Calculations on Ga5NSb4 in P4/mmm with PBE+D3 (remark: doubtful) yield a DOS near E$_{F}$ (about ±0.2 eV) of 0.443 states/eV per atom. With rev-vdW-DF2, we obtain for WOSe in P-6m2 a volume per atom of 15.7 Å3/atom.